Calculated properties

[r²SCAN+rVV10] PbI2Cl2 (C2/c) (remark: the crystal is unstable): iodine loss energy referenced to the elemental solid = -0.81 eV per I atom
[r²SCAN+rVV10] SnI2Cl2 (C2/c): iodine loss energy referenced to the elemental solid = 0.14 eV per I atom, weight loss as iodine in the first decomposition step = 57.2 %